Computed values

| compound | method | remark | density [g/cm³] | Young's modulus [GPa] | mean coordination of the cations | mean bond length [Å] | formation energy [eV/atom] |
|---|---|---|---|---|---|---|---|
| amorphous Si87Al13 oxynitride with 61% N | r²SCAN+rVV10 | a learned potential made the glass | 2.901 | 192 | 4.04 | 1.722 | -1.76 |